Calculations on hexagonal As4BrO6Tl (P6/mmm) with r²SCAN+rVV10 yield a bulk/shear modulus ratio of 1.96, a longitudinal acoustic velocity of 3.93 km s⁻¹, a S-wave velocity V_S of 2.16 km s⁻¹, an average sound speed v_avg of 2.41 km s⁻¹, a T_Debye of 274 K and a glass limit of κ_lat of 0.67 W/m·K.
With r²SCAN+U, we obtain for monoclinic F5SbV (C2/c) a bulk/shear modulus ratio of 2.75, a longitudinal acoustic velocity of 3.72 km s⁻¹, a S-wave velocity V_S of 1.84 km s⁻¹, an average sound speed v_avg of 2.07 km s⁻¹, a T_Debye of 248 K and a glass limit of κ_lat of 0.67 W/m·K.
With DFT (r2SCAN), we obtain for monoclinic F5SbSn (Cc) a bulk/shear modulus ratio of 1.47, a longitudinal acoustic velocity of 2.42 km s⁻¹, a S-wave velocity V_S of 1.44 km s⁻¹, an average sound speed v_avg of 1.60 km s⁻¹, a T_Debye of 185 K and a glass limit of κ_lat of 0.45 W/m·K.
Calculations on tetragonal InLa4Sb2 (I-42d) with r²SCAN+rVV10 (remark: metallic, and in good metals electrons carry most of the heat) yield a bulk/shear modulus ratio of 1.91, a longitudinal acoustic velocity of 3.68 km s⁻¹, a S-wave velocity V_S of 2.04 km s⁻¹, an average sound speed v_avg of 2.28 km s⁻¹, a T_Debye of 212 K and a glass limit of κ_lat of 0.42 W/m·K.